monoclinic CsNa$_2$BaH$_5$ [C2], element: H, temperature: 600, vacancies: 2 by PET-MAD corrected by r2SCAN, by classical dynamics -> log₁₀ D$_{tr}$ of H (or upper bound) at 600 K for a vacancy fraction of 2% on its sublattice (classical MD, DFT-corrected potential) -4.93 cm²/s, log H-ion conductivity (or upper bound) at 600 K with 2% H vacancies 0.27 log₁₀ of S/cm, H diffusion activation energy E$_a$ (2% of H sites vacant, MD with a DFT-corrected MLIP) 0.26 eV
GaSe, doped with 10^16 cm⁻³ Zn, grown at 450 °C with anion share 0.9 by HSE06 defect and phase energies in mass-action equilibrium -> log₁₀ of the solute saturation concentration in cm⁻³ 15.47, solute supersaturation Δμ 0.149 eV
orthorhombic Mn$_3$Ni$_4$Sb$_3$ [Imm2], (1 1 0) face by learned potential, on a structure that it relaxed and DFT didn't -> C adsorption energy from a machine-learned potential (geometry optimized with that potential, not DFT) 2.08 eV, O adsorption energy from a machine-learned potential (geometry optimized with that potential, not DFT) -0.46 eV, ΔΔE_ads(C − O) with both relaxation and energies from a machine-learning interatomic potential and no DFT relaxation 2.54 eV
orthorhombic LiB$_4$O$_2$N$_3$ [Fmm2] by r2SCAN+rVV10 -> net spin moment 0.00 Bohr magnetons per atom